First-principles data

hexagonal CaCuBi(10-10) surface in P6_3mc, thickness t = 8.0 Å
functional: PBEsol
electron affinity: 3.79 eV